First-principles data

## aluminium monosulfide in #194
DFT (r2SCAN) results
E_form: -1.0 eV atom⁻¹

## AlTiTaO6 in #102
Meep, on r2SCAN with the gap of HSE06 results
wire-grid polarizer extinction ratio at 193 nm: 30.1 dB
wire-grid transmission for the passed polarisation at 193 nm: 29 %

## SrLaAsS in F-43m
DFT (r2SCAN) results
mass density: 4.76 g/cm³
formation energy with respect to competing phases: 72 meV atom⁻¹
E_coh: 4.96 eV atom⁻¹

## Ni2GaAl2 in #156
DFT (r2SCAN) results
magnetic moment: 0.0 μB/atom

## Cu2TiO4 in #74
r2SCAN+U results
volume: 11 A^3/atom

## Ca2YS3(10-12) in #164
r2SCAN+rVV10 results
E_surf: 0.7 J m-2

## HP-bismuth sesquioxide in #159
DFT (r2SCAN) results
calculated band-gap energy: 2.1 eV
measured: Bi2O3 (phase not stated): band gap 2.8 eV (n-type)

## zirconium(III) iodide in #59
r2SCAN+rVV10 with independent particles and HSE06's gap, where absorption reaches 1 per μm results
remark: by direct transitions alone, 0.29 eV above the indirect gap
photon energy at which the absorption coefficient reaches 1 μm⁻¹: 1.10 eV

## BaAgScTe3 in #63
DFT (r2SCAN) results
mass density: 6.01 g/cm³
formation energy with respect to competing phases: 24 meV atom⁻¹
E_coh: 3.97 eV atom⁻¹

## Tl8Cd3Zn9Te16 in #1
DFT (r2SCAN) results
volume: 30 A^3/atom

## SrScSi in P4/nmm
DFT-PBEsol results
shear elastic modulus: 22 GPa
E-modulus: 57 GPa

## FeSi2O5 in #66
PBEsol+U results
remark: without LO-TO splitting
maximum zone-center phonon frequency (no LO-TO splitting): 1180 1/cm

## ZnBe2Se3 in #44
DFT (r2SCAN) results
shear elastic modulus: 46 GPa
E-modulus: 114 GPa

## NaAgAl2O4 in #4
hybrid DFT (HSE06) results
calculated smallest direct gap: 3.51 eV

## Mo2TcGe(211) in #131
DFT-PBEsol results
WF: 4.4 eV

## BaPbHf2(BO3)4 in #167
DFT (r2SCAN) results
bulk elastic modulus: 108 GPa

## ZnBeSe2 in #122, temperature: 300, mass of: Be, mass: 65.4
Boltzmann equation in r2SCAN+rVV10, with Be's mass set to 65.4 results
coherence fraction κC/(κP + κC) at 300 K from r2SCAN BTE calculations with one element's mass modified: 1.32 %
4-phonon to total scattering rate ratio τ_4ph⁻¹/τ_tot⁻¹ for heat-carrying modes with one element's mass rescaled (phonon BTE, r2SCAN, 300 K): 10.2 %
mean free path Λ50 at which the normalized cumulative κ_lat reaches 0.5 (r²SCAN BTE, one element's mass modified, T = 300 K): 127.0 nm
a-axis lattice thermal conductivity κ_lat at 300 K with mass substitution on one element (r2SCAN, phonon BTE): 19.36 W m⁻¹ K⁻¹
b-axis lattice thermal conductivity at 300 K (BTE, r2SCAN) with the atomic mass of one element changed: 19.36 W m⁻¹ K⁻¹
lattice thermal conductivity along the c axis at 300 K (BTE, r2SCAN, one element's mass modified): 17.96 W m⁻¹ K⁻¹

## NbSi2P4 in R3m
optB86b-vdW results
volume: 19 A^3/atom

## AgAuSiSe3 in #9, temperature: 600, bands: hse06, carriers: electrons, doping: 19
phonons at Γ and the response to a field (r2SCAN) results
low-frequency dielectric constant used as input to AMSET: 9.5
effective polar phonon energy: 17 meV

## Sn3GeO8 in #71
DFT (r2SCAN) results
volume: 11 A^3/atom

## TiAl7 in #129
DFT (r2SCAN) results
magnetic moment: 0.0 μB/atom

## HBO2 in C2
DFT (r2SCAN) results
calculated band-gap energy: 7.1 eV

## CaPd3O4 in Pm-3n
DFT (r2SCAN) results
magnetic moment: 0.0 μB/atom

## RaAu in Pm-3m, (221) surface
DFT (r2SCAN) results
WF: 2.4 eV